formula & space group & theory & net magnetic moment μ [Bohr magnetons per atom] \\
\hline
ScCu4In & F-43m & DFT-r2SCAN & 0.00 \\